compound  space group  case  functional  remark  result
ordered GeSe₀.₂₅Te₀.₇₅  Pmc2₁, orthorhombic  (001) plane strained biaxially by -1.5%  evGW0@r2SCAN  doubtful: the gap is so narrow that the bands may be crossed or inverted  theoretical smallest direct gap 0.312 eV
KFeO₃  Pm3̄m, cubic  two-up, one-down spin sequence  HSE  doubtful  energy relative to the parallel start 396.5 meV per Fe atom
Ni₄P₂O₉  Pnma, orthorhombic  -  r2SCAN+rVV10  -  largest spin moment on one atom 1.690 μB
Hf₃Cu  P4/mmm, tetragonal  -  MS-B86bl  -  formation energy -0.10 eV/atom